r2SCAN+rVV10 predicts that Cs₃AsO₄ (cesium orthoarsenate) in Pnma has a calculated VBM–CBM gap of 4.19 eV.
r²SCAN predicts that Sr₂Mg₃In in P6₃/mmc has a ΔHf of -0.27 eV/atom.
HSE06 gives CsInMo₂O₈ in P3̄m1 a calculated Eg (direct) of 5.75 eV.
phonons alone in r2SCAN, at 300 K gives LiIrBeAl in F4̄3m a r2SCAN electron mean free path at 300 K of 9.3 nm.